When SnCS4 [C2/m] is calculated with PBEsol, the formation enthalpy is 0.10 eV per atom.